## gaseous diisopropyltellurium (Te(iPr)2), C atom (bonded to 3 H and C; one of 4 alike), molecule in vacuo
r2SCAN+rVV10 results
smallest bonded C–H distance: 1.09 Å
largest bonded C–H distance: 1.10 Å
carbon–carbon bond length: 1.52 Å

## Ru(0001), with a quarter layer of O in hcp hollows (2×2), C atom (bonded to H, 2 C and Ru; one of 5 alike) of intact adsorbed RuCpEt(CO)2, coverage 0.99 per nm²
r2SCAN+rVV10 results
remark: at best metastable, as a reacted form is lower
d(C–H): 1.08 Å
d$_{min}$(C–C): 1.41 Å
longest C-C bond distance: 1.44 Å
d(C–Ru): 2.26 Å
height above the topmost non-hydrogen atom of the adsorbate-free surface: 3.2 Å

## free-standing (100) slab of monoclinic (P21/c) HfO$_{2}$ with 6 cation layers, HF adsorbed on both faces, 1 per 27 Å² on each
r2SCAN+rVV10 results
remark: not checked against measurements; sensitive to the arrangement of H; the k-mesh can miss a band edge
electron affinity (EA) based on the bulk conduction band edge, averaged over the top and bottom surfaces: 3.75 eV

## clean MgO(100), Si atom (in H9NSi3; bonded to 3 H and N) of reacted trisilylamine (rearranged), surface coverage 0.71 nm⁻²
r2SCAN ΔSCF on r2SCAN+rVV10 geometries results
remark: not checked against measurements; other products may be lower
Si 2p3/2 photoelectron binding-energy shift ΔE$_{b}$, taking Si bonded to 3 H and N in gaseous SiH$_{3}$(NSi$_{2}$H$_{6}$) as zero: -2.07 eV
initial-state part of the Si 2p3/2 shift (relative to Si bonded to 3 H and N in gaseous SiH3(NSi2H6)): -1.05 eV
final-state (screening) part of the Si 2p3/2 shift (relative to Si bonded to 3 H and N in gaseous SiH3(NSi2H6)): -1.02 eV

## hydroxylated (0001) surface of α-quartz SiO$_{2}$ (geminal silanols, 9.7 OH/nm²), ordered monolayer of the aminosilane C16H34F3NSi (O-H* + R-SiMe2(NMe2) → O-SiMe2R* + HNMe2, R = 12,12,12-trifluorododecyl), 1.95 × 10¹⁴ molecules/cm², 2 per cell
rev-vdW-DF2 results
remark: not checked against measurements
ΔE$_{rxn}$ per molecule (vs uncoated surface + gas, negative if favourable): -1.28 eV
energy change per unit area on reaction of the gas with the uncoated surface (negative if energy is released): -2.5 eV/nm²

## Ge, $\mathrm{H_{i}}$, at the lowest point of the migration energy curve
HSE06 hybrid DFT results
remark: the same calculation in r2SCAN missed its lab check
defect relaxation volume in charge state -1 at E$_{F}$ = E$_{VBM}$: 4.4 Å^3
relaxation volume ΔV$_{rel}$ of the -1 charge state, Fermi energy at the conduction band edge: -3.8 Å^3

## bare a-InGaZnO$_{4}$, surface Zn atom (bonded to 3 O, and to Cl of the adsorbate; 1.7 Å below the adsorbate-free surface's top heavy atom) beside reacted SiH2Cl2 (split into ClH2Si (on O and Zn) and Cl (on Ga)), surface coverage 0.86 nm⁻²
r2SCAN+rVV10 results
remark: one small patch, and a learned potential made the glass; other products may be lower
smallest bonded Zn–O distance: 1.90 Å
largest bonded Zn–O distance: 1.98 Å
interatomic distance of the Zn-Cl bond (substrate to adsorbate): 2.48 Å

## partially F-substituted Si(100)-(2×1):Cl (one Cl per dimer atom, 3.4 Cl nm⁻² exchanged for F), surface area of 1.18 nm² per cell
RPBE//r2SCAN+rVV10 results
remark: r2SCAN+rVV10 missed its lab check on level shifts
surface-modification-induced change in vacuum level relative to the electrostatic potential at the slab center: 0.22 eV

## Be/O co-substituted zinc-blende Al$_{0.67}$Sc$_{0.33}$N with cation-site Be and anion-site O fractions of 4.17% and 4.17% respectively, fully relaxed, single Al$_{30}$Sc$_{16}$Be$_{2}$N$_{46}$O$_{2}$ SQS
r2SCAN meta-GGA results
remark: not checked against measurements
a-axis lattice parameter: 4.526 Å

## β-Si$_{3}$N$_{4}$ (#176), $\mathrm{Li_{i}}$, +1 charge state, 1 × 10²⁰ defects per cm³, excluding scattering by free carriers, isotropic average
r2SCAN + T-matrix and Boltzmann transport results
remark: this method missed its lab check on dopants that give free carriers; the defect's scattering is probably a little low; this method makes the pure crystal's conductivity far too high; rough, as an atom is too loosely held to be harmonic
defect contribution to the thermal resistivity at room temperature: 0.90 m K/kW

## gas-phase EI fragmentation pathway GaH$_{2}$(OH$_{2}$) + e⁻ → [GaH$_{2}$]⁺ + H$_{2}$O + 2e⁻
PBE0-D3(BJ)//ωB97X-D3(BJ) results
remark: not checked against measurements
0 K thermochemical threshold energy: 7.42 eV

## S at the asymmetric grain boundary (Σ75, 52.2°, (3 -4 0)/(2 -11 10)) in face-centered cubic Rh, lowest arrangement found, 3.69 solute atoms per nm²
r2SCAN + Landauer transport results
remark: this method missed its lab check on pure metals' clean boundaries
Δγ$_{GB}$ (specific resistance change from the clean GB): 0.117 fΩ m²
specific resistance: 0.531 fΩ m²
1 − T̄ for electrons incident from the (3 -4 0) grain (T̄ = mean transmission probability): 55.5 %
1 − T̄ for electrons incident from the (2 -11 10) grain (T̄ = mean transmission probability): 55.1 %
Landauer conductance per unit cross-sectional area: 1.041 ×10¹⁵ S/m²

## gas-phase ion-pair formation e⁻ + Mo(iPrCp)H → Mo(iPrCp)⁺ (rearranged) + H⁻ + e⁻
PBE0-D3(BJ)//ωB97X-D3(BJ) results
remark: not checked against measurements; a ground state's spin is unsure
0 K thermochemical threshold energy: 7.96 eV

## N on O's site in amorphous In-Ga-Zn oxide (In:Ga:Zn = 1:2:1), at an O site originally bonded to Ga at 1.84 Å, Ga at 1.93 Å, In at 2.10 Å, Zn at 2.30 Å
HSE06 (relaxed in HSE06) results
remark: a learned potential made the glass; not checked against measurements, and a related check on crystals missed; one site in one model
(+/0) donor level below the conduction band: 0.50 eV
(0/-) acceptor level below the conduction band: 1.68 eV
(+/-) transition level above the valence band: 1.65 eV
(+/0) donor level above the valence band: 2.23 eV
(0/-) acceptor level above the valence band: 1.06 eV

## gaseous GaCl(PH3), name: chloro(phosphine)gallium
binary-encounter-Bethe (BEB) theory on Hartree-Fock orbitals with an ωB97M-V threshold results
remark: not checked against measurements
total electron impact ionisation cross-section at 70 eV: 11.4 Å²
total electron impact ionisation cross-section at 100 eV: 10.7 Å²
total electron impact ionisation cross-section at 200 eV: 8.23 Å²
total electron impact ionisation cross-section at 500 eV: 4.82 Å²
total electron impact ionisation cross-section at 1000 eV: 2.96 Å²

## amorphous indium gallium zinc oxide with an atomic ratio of In:Ga:Zn = 4:2:3, In atom (bonded to 6 O at 2.13 to 2.27 Å), undefected host, quenched structure no. 1
HSE06 on r2SCAN geometries results
remark: such values missed their lab check, which had only other elements; a learned potential made the glass
QCC C_Q for In-115: -124 MHz

## 4H-SiC (#186), $\mathrm{Nb_{C}}$, 4H polytype, C k site, charge state +1, Nb relaxed off-site, free-carrier scattering neglected, directionally averaged
r2SCAN + T-matrix and Boltzmann transport results
remark: this method missed its lab check on dopants that give free carriers; the defect's scattering is probably a little low; rough, as it's largely extrapolated to long waves
phonon thermal conductivity at room temperature and a defect density of 1 × 10²¹ cm⁻³: 49.4 W/m-K

## Ti(NH3)Cp2 adsorbed on N/Ti-terminated TiN(100)
rev-vdW-DF2 results
remark: this method missed its lab check
ΔE$_{form}$ (ref. Ti(s), CH$_{4}$(g), NH$_{3}$(g), H$_{2}$(g)): 8.94 eV

## antipolar Pbca HfO$_{2}$ co-doped with 3.12% Ta on the cation sublattice and 1.56% N on the anion sublattice, fully relaxed, single Hf$_{31}$TaO$_{63}$N SQS
r2SCAN+rVV10 results
remark: not checked against measurements
pseudocubic lattice parameter, shortest axis: 4.988 Å
intermediate pseudocubic lattice parameter: 5.047 Å
longest pseudocubic lattice parameter: 5.216 Å

## H-covered Si$_{0.5}$Ge$_{0.5}$(100) surface (2×1, 1 H on each dimer atom), etch step (*Si)2Ge(OH)2 + H2O(g) + H2O(g) → (*Si)Ge(OH)3 + *SiH + H2O(g) (H2O breaking the Ge-Si back bond, with a second H2O as the proton's relay; once the site has reacted with 1 H2O), 1.22 nm² slab cell, reaction at the Ge with starting bonds of 1.79 and 1.81 Å to O and 2.40 and 2.41 Å to Si, of which the 2.40 Å one is cleaved
HSE06-D3(BJ)//r2SCAN+rVV10 with a ωB97M-V cluster correction results
remark: r2SCAN+rVV10 missed its lab check on barriers; one random arrangement of the alloy
activation energy E$_{a}$ with respect to the adsorbed reactant state: 2.41 eV
transition-state energy relative to the separated reactants: 1.40 eV
E$_{a}$,rev (from adsorbed products): 1.83 eV

## 2H-MoS$_{2}$ (P63/mmc) containing 2.3×10²¹ cm⁻³ substitutional Ta_Mo defects (12.5% of Mo sites), layered bulk, periodic dopants (q = 0), undoped r2SCAN+rVV10 cell, w/o SOC
HSE06 on r2SCAN+rVV10 geometries results
remark: not checked against measurements
number of valence-band holes per acceptor: 1
calculated undoped host band gap: 1.489 eV

## CoCl$_{2}$(10-14) surface, reaction Co* + 2 Cl* + 2 HI(g) → Co vacancy + CoI2(g) + 2 HCl(g) at a top Co atom (originally bonded to 5 Cl), surface area of 1.49 nm² per cell
HSE06-D3(BJ)//r2SCAN+rVV10 results
remark: r2SCAN+rVV10 missed its lab check on which materials etch
ΔE$_{overall}$ per atom removed: 2.60 eV

## borosilicate glass (BSG) with 4 B atoms per 15 Si atoms (Si$_{30}$B$_{8}$O$_{72}$ cell), reaction B-O + NH3 → B-NH2 + H-O of one molecule with one B-O bond, activated complex at one representative 1.36 Å bond, target B linked to 3 O, leaving-group O linked to 1 B and 1 Si at 125° to that bond
r2SCAN+rVV10 results
remark: the glass is a bond-switching model
net Bader charge of the boron atom under attack: 2.39 e
net Bader charge on the departing O: -1.50 e
Bader charge of the molecule-derived N: -1.53 e
transferred-H Bader charge: 0.61 e

## C at the coincidence interface of Ir(111) with Ta-terminated WC-type TaN(0001), one solute atom per 1.02 nm², matched at 16:13 surface cells, rotated by 13.9°, TaN strained by 2.7% and 2.7%
RPBE results
remark: not checked against measurements; an idealized interface, with no sites tried inside the TaN
energy change on moving the solute from an interstitial site in bulk Ir to the most stable segregation site: -1.93 eV

## gaseous SeMe(iPr), name: isopropyl(methyl)selenium
ωB97M-V without VV10//ωB97X-D3(BJ) results
remark: not checked against measurements
static isotropic electronic polarizability α$_{iso}$: 12.2 Å^3

## single gas-phase pair of neutral He and Ca atoms, lowest-lying state found, unrestricted orbitals
scalar-relativistic Hartree-Fock results
remark: unlike r2SCAN's
difference between the numbers of majority- and minority-spin electrons at 0.4 Å: 0.00
difference between the numbers of majority- and minority-spin electrons at 0.45 Å: 0.00
difference between the numbers of majority- and minority-spin electrons at 0.5 Å: 0.00

## ferroelectric orthorhombic phase of HfO$_{2}$ with 25% Zr on cation sites, the dopants filling neighbouring cation layers perpendicular to [100] one after another, zero stress, Hf$_{24}$Zr$_{8}$O$_{64}$ supercell, homogeneous switching via Pbcm with O atoms crossing the cation planes
DFT-LDA results
remark: the same calculation in r2SCAN+rVV10 missed its lab check; real films switch at far lower fields
intrinsic coercive field from the maximum slope of the switching path, forward: 17.2 MV/cm
intrinsic switching field from the maximum slope of the energy path, backward: 17.1 MV/cm

## defective TiO$_{2}$ (structure type α-PbO$_{2}$) with 1 O missing and 2 Ti substituted by Bi in 16 f.u., minimum-energy configuration among those examined, at zero applied stress
HSE06 on r2SCAN+rVV10 geometries results
remark: the same calculation in r2SCAN+rVV10 missed its lab check; the rutile cell can't hold a distortion that may lower it; the α-PbO2-type cell is partly reconstructed; these methods wrongly put other TiO2 phases below rutile; the α-PbO2-type cell's phonons weren't tested
ΔE vs. rutile: -67.7 meV per formula unit

## gaseous GaCl2(Me-amd), Me-amd: N,N'-dimethylacetamidinato
PBE0-D3(BJ) results
magnitude of the dipole moment: 6.52 D
energy of the highest occupied molecular orbital: -6.80 eV
calculated frontier orbital energy gap: 6.22 eV
zero-point vibrational energy: 352.1 kJ mol⁻¹
S°(298 K): 489 J/(mol K)
harmonic wavenumber of the most intense infrared absorption: 1601 cm-1

## GaN (0001) surface, 2×2, Ga adatoms, otherwise adsorbate-free, neutral Be atom on Ga's site, A = 1.05 nm² per surface cell
r2SCAN+rVV10 results
remark: the polar slab has an unscreened field
Bader charge of the Be atom (in an adatom's place): 1.23 e
Bader charge of the Be atom (in the top atomic layer (a threefold site)): 1.73 e
Bader charge of the Be atom (in the third atomic layer): 1.73 e
Bader charge of the Be atom (in the fifth atomic layer): 1.73 e

## α-Al$_{2}$O$_{3}$ (#167), $\mathrm{O_{i}}$–$\mathrm{O_{i}}$ pair, charge +1, spin 1/2, about C1 symmetry, nucleus: Al with 5 O at 1.77 to 2.11 Å, 2.48 Å from the atom with the most spin
r2SCAN on HSE06 geometries results
remark: the sign means little, as η is near 1
aluminum-27 nuclear quadrupole coupling eQV_zz/h: -7.25 MHz

## perovskite SrTiO3 with 1 La for Sr and 1 Al for Ti in 4 formula units, lowest arrangement found, (111) film at 0% biaxial strain, space group P1
r2SCAN+rVV10 results
remark: not checked against measurements; for one orientation of the dopants
La-site ECoN: 11.0
largest lanthanum shift from the ideal position: 0.09 Å
⟨Ti–X⟩ bond length: 1.948 Å
d$_{min}$ of Ti bonds: 1.923 Å
Ti-site ECoN: 6
largest titanium shift from the ideal position: 0.03 Å